PBEsol+DMFT at 600 K gives VTiF₆ [#149] (double counting: following, kelvin: 600) a relative DMFT spectral weight of the magnetic ions at the poorer gap edge (taken as 0 for no gap or a gap set by a wide band) of 1 %. r2SCAN gives Sn₂Au₄Cs [#67] a D_calc of 9.22 g/cm3, an E_coh of 3.14 eV per atom and a density of states at the Fermi energy of 0.46 per eV per atom. r2SCAN+D4 predicts that SbPCl₄F₆ [#85] has a calculated VBM–CBM gap of 5.29 eV. PBE predicts that MgLu₂O₄ [#227] has an enthalpy of formation of -3.17 eV per atom.